1. a-In-Ga-O (cation ratio In:Ga = 1:5), O atom (neighbours Ga at 1.77 Å (which has 4 O), Ga at 1.82 Å (3 O); 2.96 Å from the defect) at an O vacancy (charge 0; the missing O was bonded to 3 Ga; nearest metals Ga at 1.5 Å, Ga at 1.5 Å, Ga at 3.4 Å, Ga at 3.7 Å and Ga at 3.7 Å): HSE06 on r²SCAN geometries (remark: such values missed their lab check; a learned potential made the glass; includes a lasting rearrangement of the glass) ¹⁷O quadrupolar coupling constant C_Q -6.06 MHz, η (EFG) 0.23
2. a-In-Ga-O (cation ratio In:Ga = 1:2), O atom (bonded to 1 In and 2 Ga; to 2 In and 1 Ga without the defect; 2.49 Å from the defect) at an O vacancy (charge +2; the missing O was bonded to 3 Ga; nearest metals Ga at 2.2 Å, Ga at 2.6 Å, Ga at 2.6 Å, Ga at 3.1 Å and Ga at 3.2 Å): LAK on r²SCAN geometries (remark: such values missed their lab check; a learned potential made the glass; includes a lasting rearrangement of the glass) ¹⁷O quadrupolar coupling constant C_Q 5.87 MHz